First-principles data

Y₃GaS₆ (Cmc2₁, #36)
functional: r2SCAN
ion-clamped dielectric constant (r²SCAN): 5.98